| crystal | space group | functional | remark | heat of formation [eV atom⁻¹] | experiment |
|---|---|---|---|---|---|
| MgHfO3 (magnesium hafnate) | R3c, No. 161 | r2SCAN | - | -3.5 | - |
| ZnSiO3 (zinc metasilicate) | C2/m, No. 12 | PBEsol | - | -2.3 | ZnSiO3 (phase not stated): formation enthalpy = -1263 kJ/mol (298 K) |
| NbW2Mo2 | Cm | SevenNet-l3i5 (machine-learned potential) | - | -0.1 | - |
| CoNiIrSi6 | Imm2, No. 44 | PET-OMat-S (machine-learned potential) | - | -0.4 | - |
| Pb8Se3STe4 | R-3m | r²SCAN+rVV10 | doubtful: it includes the strain energy of another functional's geometry | -0.6 | - |
| AlIn5P2As3Sb | P1, No. 1 | PBE | - | -0.2 | - |
| CsTlClI | P4mm | PBEsol | - | -1.3 | - |
| Hf2Nb3 | Fmmm, No. 69 | PBE | - | 0.1 | - |
| SnGe | Pmma, No. 51 | LDA | doubtful: it includes the strain energy of another functional's geometry | 0.1 | - |
| theta-aluminium oxide | - | SCAN | doubtful: it includes the strain energy of another functional's geometry | -3.4 | Al2O3 (phase not stated): formation enthalpy = -1669.8 kJ/mol (298 K) |
| Na2TeO3 | P-3 | MACE-MPA-0 (machine-learned potential) | - | -1.6 | Na2TeO3 (P21/c): formation enthalpy = -1003 kJ/mol |
| orthorhombic SrCuO2 | - | PBE | - | -1.7 | - |